Computed values

vacant O site in low-density amorphous InGaZnO4 (mass density 5.53 g/cm³) / DD-PBE0 (remark: a learned potential made the glass; not checked against measurements; in r2SCAN it would probably ionise first at most sites; a larger cell would probably lower r2SCAN's barrier at most sites) / standard deviation over sites of the lowest single-hop barrier (charge 0, the vacancy moves): 0.79 eV